With r2SCAN + T-matrix and Boltzmann transport, we obtain for Ca_In in rhombohedral ZnInGaO4 in R3m (ordered model, charge -1, no free-carrier scattering, 1e20 defects/cm³) (remark: this method missed its lab check on dopants that give free carriers; the defect's scattering is probably a little low; the real, disordered material conducts heat much less well) an avg. phonon-defect scattering rate (ΔIFC only, f = 1.5 THz) of 0.36 ns⁻¹. Calculations on Cu on B's site in zinc-blende BP in F-43m (charge -2, no free-carrier scattering, 1e20 defects/cm³) with PBEsol (partly with r2SCAN force constants) + T-matrix and Boltzmann transport (remark: the same calculation in r2SCAN missed its lab check on dopants that give free carriers; from a small supercell, whose images affect the defect strongly) yield an avg. phonon-defect scattering rate (ΔIFC only, f = 1.5 THz) of 0.053 ns⁻¹, an avg. phonon-defect scattering rate (ΔIFC only, f = 2 THz) of 0.17 ns⁻¹, an avg. phonon-defect scattering rate (ΔIFC only, f = 3 THz) of 0.92 ns⁻¹, an avg. phonon-defect scattering rate (ΔIFC only, f = 4 THz) of 3.6 ns⁻¹, an avg. phonon-defect scattering rate (ΔIFC only, f = 6 THz) of 100 ns⁻¹ and an avg. phonon-defect scattering rate (ΔIFC only, f = 8 THz) of 120 ns⁻¹. With HSE06 (partly with r2SCAN force constants) + T-matrix and Boltzmann transport, we obtain for Mn_Sn in tetragonal rutile SnO2 (neutral, 3 unpaired electrons, 1e20 defects/cm³) (remark: the same calculation in r2SCAN missed its lab check; leaves out scattering by the defect's spin or reorientation) an avg. phonon-defect scattering rate (ΔIFC only, f = 1.5 THz) of 0.11 ns⁻¹, an avg. phonon-defect scattering rate (ΔIFC only, f = 2 THz) of 0.47 ns⁻¹, an avg. phonon-defect scattering rate (ΔIFC only, f = 3 THz) of 6.9 ns⁻¹, an avg. phonon-defect scattering rate (ΔIFC only, f = 4 THz) of 31 ns⁻¹, an avg. phonon-defect scattering rate (ΔIFC only, f = 6 THz) of 33 ns⁻¹ and an avg. phonon-defect scattering rate (ΔIFC only, f = 8 THz) of 64 ns⁻¹. With HSE06 (partly with r2SCAN force constants) + T-matrix and Boltzmann transport, we obtain for Au on C's site in 3C-SiC in F-43m (charge +1, no free-carrier scattering, 1e20 defects/cm³) (remark: the same calculation in r2SCAN missed its lab check on dopants that give free carriers; the defect's scattering is probably a little low; rough, as its electronic state depends on the k-points; the force constants are rough) an avg. phonon-defect scattering rate (ΔIFC only, f = 2 THz) of 0.25 ns⁻¹, an avg. phonon-defect scattering rate (ΔIFC only, f = 3 THz) of 1.7 ns⁻¹, an avg. phonon-defect scattering rate (ΔIFC only, f = 4 THz) of 8.1 ns⁻¹, an avg. phonon-defect scattering rate (ΔIFC only, f = 6 THz) of 210 ns⁻¹, an avg. phonon-defect scattering rate (ΔIFC only, f = 8 THz) of 160 ns⁻¹ and an avg. phonon-defect scattering rate (ΔIFC only, f = 12 THz) of 130 ns⁻¹.